Computed values

a collision-limit estimate on ωB97M(2)//PBE0-D3(BJ) run on gas-phase reaction AsCl3 → AsCl2 + Cl (remark: not checked against measurements) finished: log10 of an upper bound on the high-pressure rate constant in s⁻¹ (200 °C) = -16.8, log10 of an upper bound on the high-pressure rate constant in s⁻¹ (300 °C) = -10.9, log10 of an upper bound on the high-pressure rate constant in s⁻¹ (400 °C) = -6.8
a collision-limit estimate on ωB97M-V//PBE0-D3(BJ) run on the gas-phase reaction AlH3(NCMe) → AlH3 + MeCN, NCMe: acetonitrile (remark: not checked against measurements) finished: log10 of an upper bound on the high-pressure rate constant in s⁻¹ (200 °C) = 7.3, log10 of an upper bound on the high-pressure rate constant in s⁻¹ (300 °C) = 8.9, log10 of an upper bound on the high-pressure rate constant in s⁻¹ (400 °C) = 10.1
a collision-limit estimate on r²SCAN-D4//PBE0-D3(BJ) run on the gas-phase reaction [AlMe2(OEt)]2 → 2 AlMe2(OEt) (remark: not checked against measurements) finished: log10 of an upper bound on the high-pressure rate constant in s⁻¹ (200 °C) = -6.3, log10 of an upper bound on the high-pressure rate constant in s⁻¹ (300 °C) = -1.5, log10 of an upper bound on the high-pressure rate constant in s⁻¹ (400 °C) = 1.8
a collision-limit estimate on PBE0-D3(BJ) run on the gas-phase reaction P(SH)3 → P(SH)2 + SH (remark: not checked against measurements) finished: log10 of an upper bound on the high-pressure rate constant in s⁻¹ (200 °C) = -9.7, log10 of an upper bound on the high-pressure rate constant in s⁻¹ (300 °C) = -4.9, log10 of an upper bound on the high-pressure rate constant in s⁻¹ (400 °C) = -1.5
a collision-limit estimate on r²SCAN-D4//PBE0-D3(BJ) run on the gas-phase reaction [In(NMe2)]2 → 2 In(NMe2) (remark: not checked against measurements) finished: log10 of an upper bound on the high-pressure rate constant in s⁻¹ (200 °C) = 5.7, log10 of an upper bound on the high-pressure rate constant in s⁻¹ (300 °C) = 7.9, log10 of an upper bound on the high-pressure rate constant in s⁻¹ (400 °C) = 9.5
a collision-limit estimate on ωB97M(2)//PBE0-D3(BJ) run on gas-phase reaction PH2(OtBu) → PH2 + OtBu (remark: not checked against measurements) finished: log10 of an upper bound on the high-pressure rate constant in s⁻¹ (200 °C) = -18.0, log10 of an upper bound on the high-pressure rate constant in s⁻¹ (300 °C) = -11.6, log10 of an upper bound on the high-pressure rate constant in s⁻¹ (400 °C) = -7.0
a collision-limit estimate on ωB97M-V//PBE0-D3(BJ) run on the gas-phase reaction TaF2(OH)3 → TaF2(OH)2 + OH (remark: not checked against measurements) finished: log10 of an upper bound on the high-pressure rate constant in s⁻¹ (200 °C) = -33.9, log10 of an upper bound on the high-pressure rate constant in s⁻¹ (300 °C) = -24.8, log10 of an upper bound on the high-pressure rate constant in s⁻¹ (400 °C) = -18.4
a collision-limit estimate on PBE0-D3(BJ) run on gas-phase reaction SiCl(NMe2)3 → SiCl(NMe2)2 + NMe2 (remark: not checked against measurements) finished: log10 of an upper bound on the high-pressure rate constant in s⁻¹ (200 °C) = -22.6, log10 of an upper bound on the high-pressure rate constant in s⁻¹ (300 °C) = -15.2, log10 of an upper bound on the high-pressure rate constant in s⁻¹ (400 °C) = -10.0
a collision-limit estimate on ωB97M-V//PBE0-D3(BJ) run on gas-phase reaction TiCp2(OH)2 → TiCp2(OH) + OH (remark: not checked against measurements; unsure, as CCSD(T) disagrees) finished: log10 of an upper bound on the high-pressure rate constant in s⁻¹ (200 °C) = -14.9, log10 of an upper bound on the high-pressure rate constant in s⁻¹ (300 °C) = -9.0, log10 of an upper bound on the high-pressure rate constant in s⁻¹ (400 °C) = -4.9
a collision-limit estimate on CCSD(T)//PBE0-D3(BJ) run on gas-phase reaction Se(OH)2 → Se(OH) + OH (remark: not checked against measurements) finished: log10 of an upper bound on the high-pressure rate constant in s⁻¹ (200 °C) = -13.4, log10 of an upper bound on the high-pressure rate constant in s⁻¹ (300 °C) = -7.9, log10 of an upper bound on the high-pressure rate constant in s⁻¹ (400 °C) = -4.1
a collision-limit estimate on PBE0-D3(BJ) run on gas-phase reaction [SrBr2]2 → 2 SrBr2 (remark: not checked against measurements) finished: log10 of an upper bound on the high-pressure rate constant in s⁻¹ (200 °C) = -5.4, log10 of an upper bound on the high-pressure rate constant in s⁻¹ (300 °C) = -1.1, log10 of an upper bound on the high-pressure rate constant in s⁻¹ (400 °C) = 1.9
a collision-limit estimate on PBE0-D3(BJ) run on gas-phase reaction Ni(C2H4)(CO)3 → Ni(C2H4)(CO)2 + CO (remark: not checked against measurements) finished: log10 of an upper bound on the high-pressure rate constant in s⁻¹ (200 °C) = 9.7, log10 of an upper bound on the high-pressure rate constant in s⁻¹ (300 °C) = 11.0, log10 of an upper bound on the high-pressure rate constant in s⁻¹ (400 °C) = 12.0